First-principles data

* amorphous InGaZnO_x (In/Ga/Zn molar ratio 4/2/3), Zn atom (bonded to 4 O; 3.55 Å from the defect) at an O vacancy holding one H (charge -1; as H on metal; the missing O was bonded to 1 In, 1 Ga and 2 Zn; nearest metals Ga at 1.7 Å, Zn at 1.9 Å, Zn at 1.9 Å, In at 2.6 Å and Ga at 3.2 Å): r2SCAN (remark: such values missed their lab check; a learned potential made the glass; metals trap two of the electrons, and in HSE06 such forms are almost never as stable as charge +1) quadrupole coupling C_Q of ⁶⁷Zn -26.2 MHz, field-gradient asymmetry η 0.72
* indium gallium zinc oxide (InGaZnO4) (space group P2/m), substitutional W impurity at the Ga site (W_Ga), Ga and Zn ordered in rows, charge +1, spin 1, about Cs symmetry, nucleus: Ga with 5 O at 1.86 to 2.17 Å, 3.36 Å from the atom with the most spin, mean of 2 alike: DD-PBE0 on HSE06 geometries (remark: the sign means little, as η is near 1) quadrupole coupling eQVzz/h of ⁶⁹Ga -14.1 MHz
* gas-phase ligand exchange Ti(N(CH3)2)4 + Al(CH3)2Cl → Ti(N(CH3)2)3Cl + Al(N(CH3)2)(CH3)2: ωB97M-V//ωB97X-D3(BJ) (remark: not checked against measurements) reaction enthalpy at 298 K -33.5 kJ/mol, Gibbs energy of reaction at 100 °C and 1 bar -29.1 kJ/mol, Gibbs energy of reaction at 200 °C and 1 bar -28.5 kJ/mol, Gibbs energy of reaction at 300 °C and 1 bar -28.1 kJ/mol, Gibbs energy of reaction at 400 °C and 1 bar -27.8 kJ/mol
* cubic boron nitride, substitutional erbium impurity at the boron site: DD-RSH-CAM (remark: not converged with the cell's size; 4f levels left out) transition level above valence band (+1/0) 0.64 eV, transition level below conduction band (+1/0) 5.90 eV
* bare InAs(110), gain peak (mostly the symmetric C-H stretch of CH3 bonded to Si) in the infrared difference spectrum (after less before, reacting groups only, field normal to the surface, 20 cm-1 line width) of the step SiMe3(NMe2) → SiMe3* + NMe2*, 1.6 nm² cell: r2SCAN+rVV10 (remark: the product may have lower forms) harmonic wavenumber 3006 cm-1
* reaction Rh(EtCp)(cod)* + O* → Rh(EtCp)* + cyclo[CH(O)CH2CH2CHCHCH2CH2CH]* on Rh(211), cod: 1,5-cyclooctadiene: RPBE//rev-vdW-DF2 (remark: this method puts whole depositions too far uphill; an adsorbate's ring lies on the surface, and has nearly left its metal) reaction energy (each species adsorbed separately) -1.32 eV
* the gas-phase ion-pair formation e⁻ + Sb(SiMe3)Cl2 → Sb(SiMe3)Cl⁺ (rearranged) + Cl⁻ + e⁻: CCSD(T)//ωB97X-D3(BJ) (remark: not checked against measurements) thermochemical threshold energy at 0 K 7.08 eV
* zinc-blende GaAs (space group F-43m), O on As's site, net spin 1 μB at charge 0 and 0 μB at charge -1: r2SCAN (remark: one charge is never the lowest (negative U); this method missed its lab check) transition level above valence band (0/-1) 0.69 eV, transition level below conduction band (0/-1) 0.27 eV [measured: GaAs (F-43m): defect level below the conduction band 825 meV (for O, deep acceptor, O on As site (EL-0))]
* phosphosilicate glass with one P to eight Si (modelled as Si32P4O74), reaction Si-O + CH3OH → Si-OCH3 + H-O of one molecule with one Si-O bond, at one 1.61 Å bond picked as typical, with the attacked Si bonded to 4 O, and the leaving O to 2 Si at an angle of 162° to the bond, with the molecule beside it, before it reacts: r2SCAN+rVV10 (remark: the glass is a bond-switching model) distance from the attacked Si to the leaving O 1.62 Å, distance from the attacked Si to the molecule's O 2.92 Å, distance from the molecule's O to the transferred H 0.97 Å, distance from the leaving O to the transferred H 3.08 Å
* amorphous InGaZnO_x (In/Ga/Zn molar ratio 2/1/3), O atom (bonded to 1 In and 3 Zn; 3.21 Å from the defect) at an O vacancy (charge 0; the missing O was bonded to 1 In and 3 Zn; nearest metals In at 1.4 Å, Zn at 1.9 Å, Zn at 2.0 Å, Zn at 2.2 Å and Zn at 3.2 Å): r2SCAN (remark: such values missed their lab check; a learned potential made the glass) quadrupole coupling C_Q of ¹⁷O 2.69 MHz, field-gradient asymmetry η 0.42
* the gas-phase protolysis TiCl3F + HCl → TiCl4 + HF: PW6B95-D3(BJ)//ωB97X-D3(BJ) (remark: the same calculation in ωB97M-V missed its lab check on transition metals' reaction enthalpies) reaction enthalpy at 298 K 21.4 kJ/mol
* interstitial O beneath the Si-terminated C49-TiSi2(021) surface, axes a < c < b, the most weakly bound atom of an adsorbed layer of 4.9 O atoms/nm² (4 per cell), with the others left on the surface, most stable site 2.37 to 4.73 Å deep: rev-vdW-DF2 (remark: the real surface would probably be partly covered by its own adatoms) height of O above the clean surface's top atoms -5.33 Å, distance from O to the nearest Si 1.67 Å, distance from O to the nearest Ti 2.06 Å, distance from O to the nearest other O of the layer 6.83 Å, Bader charge of O -1.53 e
* zinc-blende Si0.5Ge0.5, substitutional Ag impurity at the Si site (Ag_Si), an ordered alloy, charge 0, spin 1/2, about Cs symmetry, nucleus: Ge with 3 Si at 2.38 to 2.40 Å and 1 Ag at 2.54 Å, with the most spin, mean of 2 alike: HSE06 (remark: not the lowest state that a search found; not HSE06's ground state; may be spin-contaminated; sensitive to the k-mesh; rough, as it's sensitive to the k-mesh; the isotropic part lacks core polarization) isotropic ⁷³Ge hyperfine coupling a -45.4 MHz, axial ⁷³Ge hyperfine coupling b (A∥ = a + 2b) -13.7 MHz
* a-SiO2/a-InGaZnO4 stack (model 2), O vacancy with 2 N in place of 2 O beside it (charge +5; spin moment 1 μB; 4.0 Å into the amorphous InGaZnO4 from the interface; nearest its centre are N at 1.0 Å, N at 1.0 Å and O at 2.6 Å) in a stack: PBEsol on HSE06 geometries (remark: atoms' shifts narrowly missed their lab check; one small model of the interface; includes a wider rearrangement of the stack; an unsure alignment; atoms move off their sites; the defect has rebonded away from its first site) initial-state Ga 2p binding-energy shift caused by the defect (one atom 3.3 Å from the defect's centre, the lower in value of 2 sorts there) 0.48 eV, initial-state Ga 2p binding-energy shift caused by the defect (one atom 3.3 Å from the defect's centre, the higher in value of 2 sorts there) 0.88 eV, initial-state O 1s binding-energy shift caused by the defect (one atom 3.3 Å from the defect's centre) 0.70 eV, initial-state Zn 2p binding-energy shift caused by the defect (one atom 3.6 Å from the defect's centre) 0.93 eV, initial-state O 1s binding-energy shift caused by the defect (mean over 2 atoms 3.7 Å from the defect's centre) 1.00 eV, initial-state Zn 2p binding-energy shift caused by the defect (one atom 3.7 Å from the defect's centre) 0.97 eV
* wurtzite GaN, vacancy–As defect pair (V_N–As_N), spin magnetic moments of 1 and 0 μB in charge states 0 and -1, respectively: HSE06 (remark: such energies were too low in their lab check) vertical photoionization energy (electron release from charge -1) 1.11 eV, vertical emission energy if radiative (hole capture at charge -1) 2.10 eV
* α-cristobalite SiO2(101) with 4.9 single silanols per nm², band of the free N-H stretch of hydrogen-bonded NH2 bonded to Mo (one mode per cell) at the reacting site after the step O-MoOCl3* + NH3 → O-MoOCl2(NH2)* + HCl (earlier: MoOCl4 binds at O-H and loses Cl as HCl), 1.6 nm² cell: r2SCAN+rVV10 (remark: such values missed their lab check in r2SCAN+rVV10; the product may have lower forms; rough for a hydrogen-bonded group) anharmonic wavenumber (Morse estimate) 3382 cm-1